Calculated properties

* Ba3SrNb2O9 [P-3m1], +3% biaxial strain in the (0001) plane: DFT-PBE electron band mass 0.83 mₑ
* ordered Ba0.5Ca0.5F2 [P4/mmm, #123], under biaxial strain of +1% in the (001) plane: DFT-r2SCAN electron band mass 0.65 mₑ
* ordered GaTe0.25Se0.75 [P3m1, #156], -1.5% axial strain in the [1-100] direction: PBE+D4 electron band mass 0.09 mₑ
* ordered Hf0.5Zr0.5O2 [P-4m2, #115], +3% axial strain along [110] at fixed cross-section: DFT-PBEsol electron band mass 0.81 mₑ
* Ge5Si [Imm2, #44], under biaxial strain of +1.5% in the (001) plane: DFT (LDA) (remark: doubtful: the gap is so narrow that the bands may be inverted) electron band mass 0.25 mₑ
* ordered Ge0.2Si0.8C [I-4m2, #119]: DFT-PBEsol (remark: doubtful) electron band mass 0.29 mₑ
* gallium phosphide, at the lattice parameters of AlP: DFT-PBE (remark: doubtful) electron band mass 0.10 mₑ [lab value: unstrained GaP (F-43m): electron mass 0.35 m_e (298 K)]
* Pb6Sn2Se5Te3 [Pm, #6]: DFT (LDA) (remark: doubtful: the gap is so narrow that the bands may be inverted) electron band mass 0.12 mₑ
* HfAl2SrO6 [P4/mmm, #123]: DFT-PBEsol electron band mass 0.55 mₑ
* InAl3P4 [Pm], at 0.5 GPa: DFT (LDA) (remark: doubtful) electron band mass 0.31 mₑ
* GaLiSiO4 [C2/m, #12], under 8 GPa: DFT-r2SCAN electron band mass 0.43 mₑ
* CaCdSi2O6 [C2/c]: r2SCAN+rVV10 electron band mass 0.43 mₑ
* Li2ScYS4 [C2/m]: DFT (LDA) (remark: doubtful) electron band mass 0.52 mₑ
* AgCsO [I4/mmm, #139]: TPSS electron band mass 0.45 mₑ
* VTaS5 [P21/m, #11]: DFT-r2SCAN electron band mass 2.08 mₑ
* Ta3NbN4O4 [Cm], +2% biaxial strain in the (001) plane: vdW-DF-C09 electron band mass 1.18 mₑ
* Zn2RbBO3F2 [R32, #155]: DFT-PBE electron band mass 0.55 mₑ
* BaPbZr2O6 [Amm2]: SCAN (remark: doubtful) electron band mass 1.03 mₑ
* ordered Sc0.25In0.75N [Cm, #8], under biaxial strain of +1.6% in the (001) plane: DFT-PBE electron band mass 0.12 mₑ
* AlNbO4 [P21/c], at 9 GPa: PW91 (remark: doubtful) electron band mass 1.12 mₑ
* ordered Sc2Se1.5Te1.5 [P2/m, #10]: PBE+D3(BJ) (remark: doubtful: the gap is so narrow that the bands may be inverted) electron band mass 0.37 mₑ
* rock-salt barium selenide, under 1.5 GPa: DFT-PBE electron band mass 0.40 mₑ
* rock-salt strontium telluride, under biaxial strain of -1.5% in the (001) plane: WC (remark: doubtful) electron band mass 0.33 mₑ
* ZrHfSr2O6 [Amm2, #38]: DFT-PBE electron band mass 0.71 mₑ